Computed values

## W6AgSe8 in R-3
GFN1-xTB (tight binding) results
electronic density of states near the Fermi level (within about 0.4 eV): 0.592 states/eV per atom

## Ba2CuNi3P8 in P-4m2, under uniaxial strain of -1.2% in the [110] direction
DFT (r2SCAN) results
electronic density of states near the Fermi level (within about 0.4 eV): 0.313 states/eV per atom
strain energy: 0.974 meV per atom
axial stress under uniaxial loading (tensile positive): -1.449 GPa

## Cu3SbSe4 in Pc
hybrid DFT (HSE06) results
electronic density of states near the Fermi level (within about 0.4 eV): 0.386 states/eV per atom

## La4Zn3 in R-3
SCAN+rVV10 results
electronic density of states near the Fermi level (within about 0.4 eV): 1.048 states/eV per atom

## InGaAlTe4 in P-4, P-4 order with 67% unlike pairs
hybrid DFT (HSE06) results
electronic density of states near the Fermi level (within about 0.4 eV): 0.270 states/eV per atom

## Ti3W3Al2C4 in P3m1, under uniaxial strain of -0.8% in the [0001] direction
WC results
electronic density of states near the Fermi level (within about 0.4 eV): 0.384 states/eV per atom

## Ti3AlC2 in P6_3/mmc, biaxial ε∥ = -3%, (11-20) plane
TM results
electronic density of states near the Fermi level (within about 0.4 eV): 0.304 states/eV per atom
strain energy: 30.00 meV per atom
average of the two in-plane principal stresses (tension taken as positive): -12.95 GPa

## La4Pd3Rh in P-1, biaxial ε∥ = +1%, (001) plane
DFT (r2SCAN) results
electronic density of states near the Fermi level (within about 0.4 eV): 0.683 states/eV per atom
strain energy: 1.274 meV per atom
average of the two in-plane principal stresses (tension taken as positive): 0.794 GPa

## HfZr2Pt2NiAl3 in Ima2
HSE12s results
electronic density of states near the Fermi level (within about 0.4 eV): 0.313 states/eV per atom

## Si8C2SnGe5 in Fmm2, strained +0.75% in shear between [100] and [010]
SOGGA11 results
electronic density of states near the Fermi level (within about 0.4 eV): 0.170 states/eV per atom

## CoAu3In3Sn in Pmm2, ferromagnetic configuration
optPBE-vdW results
electronic density of states near the Fermi level (within about 0.4 eV): 0.547 states/eV per atom
spin polarisation of the electronic states near the Fermi level: -22.88 %
largest atomic spin magnetic moment: 0.690 μ_B

## ScCrB4 in Cmmm
DFT (PBEsol) results
electronic density of states near the Fermi level (within about 0.4 eV): 0.262 states/eV per atom